CuV2O6 in Cmmm, (100) surface | r2SCAN | surface energy: 0.40 J/m2